Simulation summary

At the r2SCAN meta-GGA level, Sr₂Ca₃Mg₄ in P3̄m1 shows a permittivity at 633 nm (ε1) of -7.2 and a permittivity at 633 nm (ε2) of 7.1.
At the r2SCAN+rVV10 level, Zr₄AsTe₅ in C2/m shows a permittivity at 633 nm (ε1) of -0.46 and a permittivity at 633 nm (ε2) of 14.
At the r2SCAN meta-GGA level, Sc₂NiIr₃ in R3̄m shows a permittivity at 633 nm (ε1) of -7.9 and a permittivity at 633 nm (ε2) of 35.
According to r2SCAN meta-GGA, Sc4MgAgAl2 in R-3m has a permittivity at 633 nm (ε1) of -1.6 and a permittivity at 633 nm (ε2) of 19.
According to r2SCAN meta-GGA, CuAu in Pmma has a permittivity at 633 nm (ε1) of -10 and a permittivity at 633 nm (ε2) of 8.7.
At the r2SCAN meta-GGA level, Ca3AgAl3Si2 in P-62m shows a permittivity at 633 nm (ε1) of 13 and a permittivity at 633 nm (ε2) of 32.
At the r2SCAN meta-GGA level, Ta₂P₅ in Pnma shows a permittivity at 633 nm (ε1) of 16 and a permittivity at 633 nm (ε2) of 14.
At the r2SCAN meta-GGA level, LaNiIn₂ in Cmcm shows a permittivity at 633 nm (ε1) of -0.53 and a permittivity at 633 nm (ε2) of 20.
At the r2SCAN meta-GGA level, Pd9Ga2Te in P4/mmm shows a permittivity at 633 nm (ε1) of -5.3 and a permittivity at 633 nm (ε2) of 32.
At the r2SCAN meta-GGA level, ZnAs₄ in P2₁/c shows a permittivity at 633 nm (ε1) of 20 and a permittivity at 633 nm (ε2) of 13.
According to r2SCAN meta-GGA, VRh₂Pt in P4/mmm has a permittivity at 633 nm (ε1) of -12 and a permittivity at 633 nm (ε2) of 48.
According to r2SCAN meta-GGA, Nb₃WB₄ in Pm has a permittivity at 633 nm (ε1) of 2.9 and a permittivity at 633 nm (ε2) of 21.
At the r2SCAN meta-GGA level, SrPt₃Si₂ in P6₃/mmc shows a permittivity at 633 nm (ε1) of -0.82 and a permittivity at 633 nm (ε2) of 8.5.
According to r2SCAN meta-GGA, RhCu₂Zn₄ in Cmmm has a permittivity at 633 nm (ε1) of -14 and a permittivity at 633 nm (ε2) of 17.
According to r2SCAN meta-GGA, W4Cr3 in P6/mmm has a permittivity at 633 nm (ε1) of 1.9 and a permittivity at 633 nm (ε2) of 30.
According to r2SCAN meta-GGA, AuSn₃ in I4/mmm has a permittivity at 633 nm (ε1) of -38 and a permittivity at 633 nm (ε2) of 31.